Simulation summary

[DFT-PBEsol] Sn2Zr2S4SeTe3 (space group Cm), superlattice period 1 + 1: mass per unit volume = 5.103 g/cm³, mean nearest-neighbor separation = 2.669 Å, lattice parameter a = 13.04 Å, unit-cell edge length b = 8.326 Å, c = 7.220 Å, β angle of the conventional unit cell = 123.0 deg
[DFT-PBEsol] ZnCoOSe (space group P3m1): mass per unit volume = 5.798 g/cm³, mean nearest-neighbor separation = 2.064 Å, lattice parameter a = 3.485 Å, c = 5.970 Å, average distance between Se and its 4 nearest neighbours = 2.369 Å
[DFT-PBEsol] Pb4C2SiGe (space group Pm), 1 + 1 superlattice: mass per unit volume = 8.180 g/cm³, mean nearest-neighbor separation = 2.400 Å, lattice parameter a = 6.996 Å, unit-cell edge length b = 4.030 Å, c = 7.252 Å, β angle of the conventional unit cell = 108.8 deg
[DFT-PBE] NbZrCN (space group P4/mmm), superlattice period 3 + 3: mass per unit volume = 7.396 g/cm³, mean nearest-neighbor separation = 2.248 Å, lattice parameter a = 3.224 Å, c = 13.62 Å, average distance between N and its 6 nearest neighbours = 2.279 Å, average distance between C and its 6 nearest neighbours = 2.274 Å